Calculated properties

HfTi<sub>2</sub>CrN<sub>4</sub> (Cm) by MACE-MPA-0 (machine-learned potential) => ΔH<sub>f</sub> -1.42 eV atom⁻¹
lutetium potassium fluoride (LuKF4) (P4/mmm) by hybrid DFT (HSE06) => onset energy of strong light absorption (abs. coeff. 10/μm) 10.20 eV, reflectivity R(λ = 589 nm) 3.899 %, refractive index at 589 nm 1.492, imaginary part of the refractive index at 589 nm 0.000, refractive index at 193 nm 1.571, imaginary part of the refractive index at 193 nm 0.000
CoSiGe (P4/mbm), 1 + 1 superlattice by MS2 => DOS within ~0.4 eV of E<sub>F</sub> 0.368 states/eV per atom
rutile VO<sub>2</sub> by hybrid DFT (HSE06) => net magnetic moment μ 0.33 μ_B/atom
A15 PtV<sub>3</sub> by revTPSS (remark: doubtful: it includes the strain energy of another functional's geometry) => ΔH<sub>f</sub> -0.43 eV atom⁻¹
NiCoSi<sub>2</sub> (P2<sub>1</sub>) by PET-OMat-S (machine-learned potential) => ΔH<sub>f</sub> -0.52 eV atom⁻¹
BiAu<sub>4</sub>In<sub>2</sub>Sb (Amm2), 1/1 superlattice by DFT-PBEsol => DOS within ~0.4 eV of E<sub>F</sub> 0.373 states/eV per atom
SrNaSb (F-43m) by DFT-PBEsol => Hill-averaged shear modulus G<sub>H</sub> 13.91 GPa, Young's modulus E in the Hill approximation 35.50 GPa, C<sub>11</sub> 47.41 GPa, C<sub>12</sub> 15.91 GPa, C<sub>44</sub> 12.81 GPa, highest Γ-point phonon frequency of the simulation cell 144.5 cm-1
Mo2IrCo (I4/mmm) by PET-OMat-S (machine-learned potential) => K<sub>0</sub> 267 GPa
WNbC<sub>2</sub> (Pmc2<sub>1</sub>), 4/4 superlattice by DFT-PBEsol => DOS within ~0.4 eV of E<sub>F</sub> 0.508 states/eV per atom
Ga<sub>2</sub>B<sub>2</sub>N<sub>3</sub>Sb (R3m) by GAM => computed band gap 0.00 eV
Sr<sub>2</sub>SbBr (R-3m) by PET-OMat-S (machine-learned potential) => atomic volume 37.8 Å^3/atom